Computed values

compound; symmetry; method; cell volume per atom [A^3/atom]
Co₁₂HoB₆; R3̄m, No. 166; DFT-PBE; 10